## MnP-type NiSi(010) / F (7 atoms/nm²) / MnP-type NiSi(010) stack, listed from the bottom up, close-packed rows parallel
r2SCAN + Landauer transport results
remark: this method missed its lab check on sharp joins of pure metals; an idealized interface; a lower structure may exist
specific resistance: 2.27 fΩ m²
mean electron reflection probability: 55.8 %
Landauer conductance per area: 0.2462 ×10¹⁵ S/m²

## a-InGaZnO4, O atom (bonded to 1 Ga and 2 Zn; 2.53 Å from the defect) at interstitial H (charge -1; as H on metal; nearest metals Ga at 1.5 Å, Zn at 2.3 Å, Ga at 2.5 Å, Ga at 2.9 Å and Zn at 3.0 Å)
r2SCAN results
remark: not checked against measurements; a learned potential made the glass; the structure isn't a minimum in HSE06; usually not the lowest form at this charge; without the cell's charged background, about 0.2 eV higher per unit of positive charge; with the core hole its sign may differ
initial-state O 1s binding-energy shift (relative to its element's mean in the defect-free film): -0.34 eV
initial-state O 1s binding-energy shift (relative to the same atom without the defect): -0.14 eV

## interstitial Mo in amorphous SiO2, mean over cells' lowest sites
PBEsol on r2SCAN geometries results
remark: not checked against measurements; a learned potential made the glass; this method may prefer other sites
transition level above valence band (+2/+1): 1.97 eV
transition level above valence band (+1/0): 3.09 eV

## gaseous HfF(OH)3⁺, doublet, cation of: fluorotrihydroxohafnium
ωB97X-D3(BJ) results
lowest Hirshfeld spin population on one hydroxo ligand: 0.00
highest Hirshfeld spin population on one hydroxo ligand: 0.50

## O interstitial in amorphous In-Ga-O (In:Ga = 1:5), at a site where it rests at charge 0 as a peroxide ion, with O bonded to Ga at 1.94 Å, Ga at 1.95 Å, and O bonded to Ga at 1.94 Å
r2SCAN results
remark: a learned potential made the glass; not checked against measurements, and a related check on crystals missed; a single hole may be bound too weakly; one site in one model; includes a lasting rearrangement of the glass
transition level below conduction band (-1/-2): 1.49 eV
transition level above valence band (-1/-2): 0.19 eV

## Si(001)-2×1 surface without adsorbates, band of the Si-H stretch of SiH2 bonded to two Si (2 modes per cell) at the reacting site after the step Si2H6(g) → Si2H5* + H* (at the two atoms of one dimer (bare Si and bare Si)), 2.4 nm² cell
r2SCAN+rVV10 results
remark: the product may have lower forms
mean length of the stretching bonds: 1.488 Å
Cartesian force constant between the bond's two atoms (along the bond): 16.5 eV/Å²

## gas-phase dissociation ZrCpBr⁺ → ZrCp + Br⁺
ωB97M-V//ωB97X-D3(BJ) results
remark: not checked against measurements; a ground state's spin is unsure
dissociation energy at 0 K: 10.40 eV

## TiI4 adsorbed on a free monolayer of MoS2, coverage 0.72 per nm², intact
r2SCAN+rVV10 results
net Bader charge on the adsorbate: 0.04 e
vacuum level shift on adsorption: -0.05 eV